Simulation summary

Q: What does r²SCAN give for TaHf2C3 (Pnma)?
A: The G-modulus is 218 GPa and the elastic modulus (E) is 518 GPa.

Q: What does r2SCAN+rVV10 give for orthorhombic perovskite samarium scandate?
A: The G-modulus is 91 GPa and the elastic modulus (E) is 234 GPa.

Q: What does r2SCAN+rVV10 give for CrB-type YGe (Cmcm)?
A: The G-modulus is 62 GPa and the elastic modulus (E) is 150 GPa.

Q: What does r²SCAN give for Sc2NpO6 (P321)?
A: The G-modulus is 55 GPa and the elastic modulus (E) is 148 GPa.

Q: What does r²SCAN give for tetragonal Mn3Ge?
A: The G-modulus is 43 GPa and the elastic modulus (E) is 111 GPa.

Q: What does r²SCAN give for ZrSmF7 (P2_1)?
A: The G-modulus is 30 GPa and the elastic modulus (E) is 74 GPa.

Task: estimate the r2SCAN+rVV10 result for CoSb3C8N8H20F24 (P1).
Answer: G-modulus 9 GPa and elastic modulus (E) 24 GPa

Q: What does r2SCAN+rVV10 give for MgZn3Te4 (P-43m)?
A: The G-modulus is 21 GPa and the elastic modulus (E) is 54 GPa.

Task: estimate the r²SCAN result for WAl8Sc7F48 (R-3).
Answer: G-modulus 36 GPa and elastic modulus (E) 75 GPa

Task: estimate the r²SCAN result for Ga5Cu3Y2 (Ibam).
Answer: G-modulus 49 GPa and elastic modulus (E) 126 GPa

Q: What does r²SCAN give for Co3U (R-3m)?
A: The G-modulus is 27 GPa and the elastic modulus (E) is 76 GPa.

Q: What does r²SCAN give for TaTiN2 (P4/mmm)?
A: The G-modulus is 179 GPa and the elastic modulus (E) is 454 GPa.